Crystal & Space group & Case & Theory & Remark & Result & experimental value \\
\hline
LaCuSb2 & P4/nmm & (100) surface, 8.8 Å film & DFT (r2SCAN) & - & electron work function 3.8 eV & - \\
Mn2RuGe & Ama2 & (100) surface, 6.1 Å film & DFT-PBE & - & electron work function 4.6 eV & - \\
GaAlO3 & Cm & - & revPBE & - & formation energy -2.3 eV per atom & - \\
InP & - & (110) film, about 8 Å thick, with N for the outermost P & BLYP & - & calculated energy gap 0.2 eV & - \\
aluminum (110) surface & - & thickness t = 8.5 Å & DFT-PBEsol & - & mean nearest-neighbor separation 2.755 Å; film thickness t from the outermost nuclear positions 6.823 Å; separation of the closest pair of atoms 2.752 Å & - \\
GaNi6Si & P4/mmm & - & DFT (r2SCAN) & doubtful & N(E) within ~0.4 eV of E_F 0.584 states/eV per atom; DOS spin polarization near E_F -40.44 % & - \\
carbon (110) surface & Fd-3m & H-terminated 16.4 Å slab & DFT-PBE & - & electron affinity (EA) 1.0 eV & - \\
columbite titania (001) surface & - & thickness t = 7.3 Å & hybrid DFT (HSE06) & - & calculated E_g (direct) 3.625 eV & bulk TiO2 (anatase, I41/amd): smallest direct gap 3.5 eV \\
Ba3Zn2As4 & C2/m & (010) surface, 9.0 Å film & DFT-PBE & - & mean nearest-neighbor separation 2.709 Å; film thickness t from the outermost nuclear positions 6.907 Å; separation of the closest pair of atoms 2.445 Å & - \\
O6Sr2TiZr & I4/m & neutral oxygen vacancy defect (Vac_O) (site 2 of 2), calculated in a cell of 40 atoms & PBEsol0 & doubtful: the moment doesn't fit the electron count, so bands are partly filled on this k-mesh & calculated largest energy gap near the Fermi level 2.895 eV; calculated occupied-unoccupied gap 0.000 eV; net μ_spin per cell 1.5 Bohr magnetons; maximum spin magnetic moment on a single atom 0.105 Bohr magnetons & - \\
Ag2AlCu (11-20) surface & P3m1 & thickness t = 4.2 Å & DFT-PBEsol & doubtful & N(E) within ~0.2 eV of E_F 0.509 states/eV per atom & - \\
Hf2ZrSe6 & R-3 & sheet, 1 layer & SevenNet-l3i5+D3(BJ) (machine-learned potential) & - & cleavage energy E_cl 0.4 J/m^2 & - \\
Al2GaPtRu2 (100) surface & Cmmm & thickness t = 4.2 Å & r2SCAN+rVV10+SOC & doubtful & DOS at the Fermi level 0.868 states/eV per atom & - \\
tungsten diphosphide & C2/m & neutral tungsten vacancy defect (Vac_W), calculated in a cell of 36 atoms & optB88-vdW & - & N(E) within ~0.4 eV of E_F 0.307 states/eV per atom & - \\
NiZnGa4 & C2/m & (100) surface, 10.0 Å film & DFT-PBEsol & - & mean nearest-neighbor separation 2.413 Å; film thickness t from the outermost nuclear positions 8.214 Å; separation of the closest pair of atoms 2.341 Å & - \\
cubic perovskite BaMoO3 & Pm-3m & neutral Mo vacancy, 35-atom cell & DFT (r2SCAN) & - & N(E) within ~0.4 eV of E_F 0.351 states/eV per atom & - \\
ordered HgS0.5Se0.5 (11-20) surface & P3m1 & thickness t = 4.3 Å & DFT-PBEsol & - & calculated E_g (direct) 1.471 eV & - \\
Al3NP2 & P3m1 & - & PBE+D2 & doubtful: it includes the strain energy of another functional's geometry & formation energy -0.6 eV per atom & - \\
ordered Ga0.5Al0.5N (11-20) surface & P3m1 & thickness t = 7.9 Å & DFT-PBE & - & VBM depth below vacuum 5.7 eV & - \\
cadmium(II) oxide & Cmc21 & substitutional indium on the cadmium site (In_Cd), doped with 6.25% indium and biaxially strained by +1% in the (11-20) plane & DFT-PBEsol & - & calculated occupied-unoccupied gap 0.000 eV & - \\
tetragonal tin monophosphide (100) surface & - & thickness t = 5.7 Å & PW91 & - & N(E) within ~0.2 eV of E_F 0.673 states/eV per atom & - \\
dhcp Co & P63/mmc & - & DFT-PBE & - & magnetization M 1.6 μB per atom & Co (fcc, Fm-3m): saturation moment per atom 1.7 μB (bulk phase value) \\
Hg2Te3Zn & C2 & substitutional indium on the mercury site (In_Hg), sublattice concentration 1/8 & DFT-PBE & - & ΔE_sub 0.2 eV & - \\
PdNiSi2 & P21 & (100) surface, 9.0 Å film & DFT-PBE & doubtful: it includes the strain energy of another functional's geometry & E_surf 0.8 J/m^2 & - \\
Al5P2As3 & I-4m2 & (100) surface, 4.0 Å film & DFT (LDA) & - & VBM depth below vacuum 5.9 eV & - \\
As2In3P (010) surface & Imm2 & thickness t = 12.7 Å & WC & - & VBM depth below vacuum 4.8 eV & - \\
GeN4Si2 & Pm & neutral germanium vacancy defect (Vac_Ge) (site 2 of 2), calculated in a cell of 28 atoms & DFT-PBE & - & mean radial shift ⟨Δr⟩ of the defect's first neighbours (negative if inward) 0.039 Å; largest atomic shift in the host crystal 0.091 Å & - \\
In2AsSb & P3m1 & (11-20) surface, 8.9 Å film & DFT-PBEsol & - & electron affinity (EA) 4.0 eV & - \\
ordered W0.8Mo0.2S2 & Cm & - & MACE-MPA-0+D3(BJ) (machine-learned potential) & - & bulk modulus B_0 62 GPa & - \\
SrS & - & (110) film, about 8 Å thick, with Ba for the outermost Sr & DFT-PBE & - & electron affinity (EA) 1.4 eV & - \\
spinel zinc indate & - & neutral zinc vacancy defect (Vac_Zn), 28-atom cell, chemical potentials of the pure elements & SevenNet-l3i5 (machine-learned potential) & - & defect formation enthalpy ΔH_f 5.9 eV & - \\
In4GaAs5 & Imm2 & - & DFT-PBE & - & lowest zone-centre optic mode frequency (negative when imaginary) 44.58 cm-1 & - \\